{"formula": "SiH(NMe2)3 adsorbed on hydroxylated hexagonal La2O3(0001), with 10.0 OH per nm²", "case": "coverage 0.83 per nm², intact", "xc": "r2SCAN+rVV10", "remark": "not checked against measurements; one of several forms of this termination; the surface is metastable, as it has a lower form", "E_ads (negative for stable adsorption) [eV]": -0.94}